Computed values

CoSi2 (space group P4/mmm), (110) surface, 5.7 Å film by PET-OMat-S (machine-learned potential) -> surface energy 1.10 J/m²
InAlO3 (space group R3m), (11-20) surface, 11.5 Å film by DFT-r2SCAN (remark: doubtful: it includes the strain energy of another functional's geometry) -> surface energy 1.46 J/m²
NiFe (space group C2/m), (100) surface, 8.2 Å film by CHGNet 0.3.0 (machine-learned potential) -> surface energy 1.10 J/m²
delta-AuSn (space group P63/mmc), (10-10) surface, 15.3 Å film by DFT-PBE -> surface energy 0.52 J/m²
La4N2Se3 (100) surface (space group Pnnm), film thickness 14.4 Å by r²SCAN+SOC (remark: doubtful: it includes the strain energy of another functional's geometry) -> surface energy 1.10 J/m²
cadmium(II) oxide (110) surface (space group F-43m), film thickness 9.0 Å by DFT-PBEsol -> surface energy 0.82 J/m² [measured: CdO (Fm-3m): mean surface energy 0.5 J/m² (rough surface enthalpy from heat of dissolution of powder, heat of solution calorimetry)]
Li2PdO2 (010) surface (space group Immm), film thickness 3.8 Å by DFT-PBEsol (remark: doubtful: it includes the strain energy of another functional's geometry) -> surface energy 0.66 J/m²
TiSi3C4 (11-20) surface (space group P3m1), film thickness 4.7 Å by PET-OMAD-S (machine-learned potential) -> surface energy 2.42 J/m²
fluorite-type ScH2 (space group Fm-3m), (110) surface, 10.0 Å film by DFT-PBEsol -> surface energy 1.42 J/m²
scheelite-type YVO4 (space group I41/a), (001) surface, 8.3 Å film by DFT-r2SCAN -> surface energy 0.85 J/m²
B4N2AsP (11-20) surface (space group R3m), film thickness 5.9 Å by DFT-PBE -> surface energy -0.75 J/m²
ZrTaC2 (11-20) surface (space group R-3m), film thickness 6.4 Å by DFT (LDA) (remark: doubtful: it includes the strain energy of another functional's geometry) -> surface energy 3.83 J/m²
AgAl (11-20) surface (space group P-6m2), film thickness 7.3 Å by DFT-PBEsol -> surface energy 1.03 J/m²
SnPbSi3CGe4 (space group Cm), (010) surface, 3.9 Å film by DFT-PBE -> surface energy 0.49 J/m²
CoCu (10-10) surface (space group P-3m1), film thickness 4.3 Å by MEAM (force field) -> surface energy 1.59 J/m²
AgCd (space group P-6m2), (11-20) surface, 7.5 Å film by PET-MAD-S 1.6 (machine-learned potential) -> surface energy 0.86 J/m²
PbGe (110) surface (space group F-43m), film thickness 9.1 Å by MACE-MPA-0 (machine-learned potential) -> surface energy 0.42 J/m²
NiAs-type chromium monotelluride (11-20) surface (space group P63/mmc), film thickness 6.1 Å by DFT-r2SCAN (remark: doubtful: it includes the strain energy of another functional's geometry) -> surface energy 0.52 J/m²
BaCd2P2 (11-20) surface (space group P-3m1), film thickness 8.9 Å by DFT-r2SCAN -> surface energy 0.67 J/m²
ordered Zr0.5Ti0.5Si (010) surface (space group Pmc21), film thickness 10.3 Å by DFT-PBEsol -> surface energy 2.53 J/m²
chalcopyrite copper gallium selenide (110) surface (space group I-42d), film thickness 5.9 Å by DFT-PBEsol -> surface energy 0.40 J/m²
bcc gold (110) surface, film thickness 9.2 Å by EAM (force field) -> surface energy 0.95 J/m² [measured: Au (Fm-3m): mean surface energy 1.35 J/m²]
SnO2 (space group P3221), (0001) surface, 6.3 Å film by DFT-r2SCAN -> surface energy 1.04 J/m²
W2MoN3 (10-10) surface (space group P-62m), film thickness 17.2 Å by DFT-PBE -> surface energy 1.92 J/m²
ordered Mg0.75Zn0.25O (11-20) surface (space group R-3m), film thickness 6.0 Å by PET-OMAD-S (machine-learned potential) -> surface energy 2.05 J/m²
AlCu (001) surface (space group Pmmn), film thickness 5.2 Å by PBE+D3(BJ) (remark: doubtful: it includes the strain energy of another functional's geometry) -> surface energy 1.75 J/m²
CoCu3 (space group Pm-3m), (111) surface, 4.1 Å film by PW91 (remark: doubtful: it includes the strain energy of another functional's geometry) -> surface energy 1.42 J/m²
hcp copper (0001) surface, film thickness 8.3 Å by DFT-PBEsol -> surface energy 1.60 J/m² [measured: Cu (fcc, Fm-3m): mean surface energy 1.7 J/m²]
Sn3CGe2 (11-20) surface (space group P3m1), film thickness 4.1 Å by DFT-PBE -> surface energy 0.39 J/m²
Bi2Se3 (space group Pnma), (010) surface, 8.2 Å film by DFT (LDA) (remark: doubtful: it includes the strain energy of another functional's geometry) -> surface energy 0.56 J/m²
hexagonal lanthana (0001) surface, film thickness 6.2 Å by vdW-DF2 -> surface energy 0.83 J/m²
ordered W0.5Mo0.5N (110) surface (space group Pmm2), film thickness 7.0 Å by PET-OMAD-S (machine-learned potential) -> surface energy 1.76 J/m²